Calculated properties

crystal	case	functional	remark	¹⁷O quadrupolar coupling constant C_Q [MHz]	EFG asymmetry parameter η
non-crystalline InGaZnO4 formed by cooling at 270 kelvin per picosecond	O atom (bonded to 3 In and 1 Zn; 3.22 Å from the defect) at interstitial H (charge -1; as H on metal; nearest metals Zn at 1.7 Å, In at 1.8 Å, Ga at 2.5 Å, Zn at 3.3 Å and Zn at 3.3 Å)	r2SCAN	such values missed their lab check; a learned potential made the glass; usually not the lowest form at this charge	-1.22	0.75